barium chromium sulfide (Ba2CrS4) (P2_1/m, monoclinic) by r2SCAN meta-GGA -> magnetic moment per atom 0.29 μ_B/atom
CuInMo3I8 (P-1) by r2SCAN+rVV10 -> magnetic moment per atom 0.00 μ_B/atom
LiAg2CuSi2S6 (Pc) by HSE06 hybrid DFT -> magnetic moment per atom 0.00 μ_B/atom
La2YThN4 (P2/m) by r2SCAN meta-GGA -> magnetic moment per atom 0.00 μ_B/atom
lithium tungsten oxide (Li15W4O20) (P-1, triclinic) by r2SCAN+U (remark: the magnetic order is undecided) -> magnetic moment per atom 0.03 μ_B/atom
strontium lanthanum telluride (Sr2LaTe3) (I4/mmm, tetragonal) by r2SCAN meta-GGA -> magnetic moment per atom 0.00 μ_B/atom
praseodymium platinum silicide (PrPtSi) (I4_1md, tetragonal) by r2SCAN meta-GGA (remark: 4f moments left out) -> magnetic moment per atom 0.00 μ_B/atom
ordered Bi2Te2.5S0.5 (Cm, monoclinic) by vdW-DF-cx -> magnetic moment per atom 0.00 μ_B/atom
U4Zr5C9 (P-31m) by r2SCAN meta-GGA (remark: the magnetic order is undecided) -> magnetic moment per atom 0.07 μ_B/atom
ordered Hf0.875Zr0.125O2 (P-1, triclinic) by r2SCAN meta-GGA -> magnetic moment per atom 0.00 μ_B/atom
K-Ca-Au compound KCa2Au4 (I4/mmm, tetragonal) by DFT (PBEsol) -> magnetic moment per atom 0.00 μ_B/atom
CaMgAsI (R-3m, rhombohedral) by r2SCAN+rVV10 -> magnetic moment per atom 0.00 μ_B/atom
titanium iridium oxide (Ti2IrO6) (P4_2/mnm, tetragonal) by r2SCAN meta-GGA -> magnetic moment per atom 0.11 μ_B/atom
palmierite-type Sr3V2O8 by r2SCAN meta-GGA -> magnetic moment per atom 0.00 μ_B/atom
Lu2Sc2O4(OH)2Se (R-3m, rhombohedral) by vdW-DF-cx -> magnetic moment per atom 0.00 μ_B/atom
magnesium tin sulfide (MgSnS3) (Cmc2_1, orthorhombic) by rev-vdW-DF2 -> magnetic moment per atom 0.00 μ_B/atom